Task: estimate the DFT-HSE06 result for orthorhombic columbium (space group Fddd) (at 9 GPa).
Answer: density of states within about 0.2 eV of the Fermi energy 0.856 states/eV per atom and mean Fermi velocity ⟨v_F⟩ 6.705 10⁵ m/s

Q: What does PET-OMat-S (machine-learned potential) give for YLaSi2 (space group Amm2)?
A: The volume is 23.8 Å3/atom.

Q: What does DFT-PBEsol give for rhombohedral LaNaSe₂ (space group R3̄m)?
A: The directionally averaged hole effective mass (harmonic mean) is 1.135 m_0.

Task: estimate the PET-MAD-S 1.6 (machine-learned potential) result for monoclinic In₃MgBa₂ (space group Cm).
Answer: bulk modulus B_0 31 GPa

Q: What does DFT-PBEsol give for orthorhombic ordered MoSn₁.₅Si₀.₅ (space group Fmm2)?
A: The Debye temperature Θ_D from the average sound velocity is 397.6 K.

Q: What does DFT-PBEsol give for Sc3ZnAl3Si2 (space group P-62m)?
A: The volume is 16.8 Å3/atom.

Task: estimate the DFT-PBEsol result for monoclinic Mg₂CaBaSr₂P₂As₂ (space group Cm).
Answer: theoretical band gap 1.02 eV

Task: estimate the DFT-HSE06 result for AgCu2AsTe4 (space group I-42m).
Answer: E_f -0.12 eV/atom